## V2OF5 (space group P32)
PBE+U results
magnetic moment: 0.4 Bohr magnetons per atom

## Nb$_5$MoN$_6$ (space group #187), (0001) plane strained biaxially by -1.6%
DFT-PBEsol results
calculated energy gap: 0.0 eV

## B1 lead(II) selenide, (001) plane strained biaxially by +0.8%
GFN1-xTB (tight binding) results
E$_{strain}$: 2.959 meV atom⁻¹
mean in-plane normal stress in the tension-positive convention: 2.217 GPa

## Sc$_4$GaAl$_3$N$_8$ (space group #6), +2% [100] uniaxial strain
DFT-PBEsol results
remark: doubtful
electron effective mass: 0.24 mₑ

## TaMnCoAl (space group #216), -0.75% [110] uniaxial strain
DFT-PBE results
volume per atom: 13 Å³ per atom

## Ti$_2$GaAl (space group #65), +1.5% equibiaxial strain in (100), other strain components zero
DFT-r2SCAN results
mean density of states in a window of roughly ±0.2 eV centred on E$_F$: 0.729 states/eV per atom
mean carrier speed at the Fermi energy: 3.686 10⁵ m/s

## tungsten dioxide (space group #136), using the CrO$_2$ cell parameters
DFT (LDA) results
calculated energy gap: 0.0 eV

## InGaO$_3$ (space group #194), +1.6% equibiaxial strain in (0001), other strain components zero
DFT (LDA) results
electron effective mass: 0.19 mₑ

## WSnS4 (space group Cmmm), at 3 GPa
DFT-PBE results
mean density of states in a window of roughly ±0.2 eV centred on E$_F$: 0.472 states/eV per atom

## WGe (space group P213)
DFT-PBE results
mass per unit volume: 13.60 g cm⁻³
⟨d$_{NN}$⟩: 2.509 angstrom
unit-cell edge length a: 5.004 angstrom
average distance from the W site to its 13 nearest neighbors: 2.863 angstrom

## Hf$_2$Ti$_2$C$_3$N (space group #166), (0001) plane strained biaxially by -1%
DFT-PBEsol results
volume per atom: 11 Å³ per atom

## TaWS$_2$Se$_2$ (space group #187), (0001) plane strained biaxially by +3%
r2SCAN+D3(BJ) results
volume per atom: 21 Å³ per atom